Simulation summary

- iridium (space group Fm-3m, no. 225), under uniaxial tension along [100], all other stress components relaxed: DFT (r2SCAN) (remark: past the first instability in r2SCAN) lateral strain ε_lat normal to the plane containing the load axis and [010] at 12.5% longitudinal tensile strain -2.8 %, lateral strain ε_lat normal to the plane containing the load axis and [010] at 15% longitudinal tensile strain -3.3 %, lateral strain ε_lat normal to the plane containing the load axis and [010] at 17.5% longitudinal tensile strain -3.8 %, lateral strain ε_lat normal to the plane containing the load axis and [010] at 20% longitudinal tensile strain -4.3 %, lateral strain ε_lat normal to the plane containing the load axis and [010] at 22.5% longitudinal tensile strain -4.7 %, lateral strain ε_lat normal to the plane containing the load axis and [010] at 25% longitudinal tensile strain -5.1 %
- adsorbed CH3CHCH2 on Rh(111) with preadsorbed CO at 9.9 per nm², lateral cell area: 1.01 nm²: RPBE//rev-vdW-DF2 (remark: the same calculation in rev-vdW-DF2 missed its lab check on clean surfaces) surface binding energy of the adsorbate, Eb (negative if bound) 1.64 eV, adsorption energy difference from the bare surface (positive if weaker) 1.93 eV
- gas-phase fragmentation of SiClBr2I⁺ to Br⁺ and neutral SiClBrI: ωB97M-V//ωB97X-D3(BJ) (remark: not checked against measurements) energy change on dissociation at 0 K 5.73 eV
- short-circuited metal-insulator-metal stack of W(110), monoclinic P21/c Hf0.5Zr0.5O2(001) and W(110), 8 cation planes thick, ordered alloy, clamped to the polar phase's lattice, twofold axis a along the polar phase's long axis, bcc W strained to fit the film, abrupt single-domain model, at the wider of its two interfaces: r2SCAN+rVV10 (remark: not checked against measurements; the film reconstructed here) area-normalised count of contacts from film zirconium to electrode tungsten 13.9 per nm², minimum distance between Zr in the film and W in the electrode 2.99 Å, ⟨d⟩ of Zr(film)–W(electrode) contacts 3.48 Å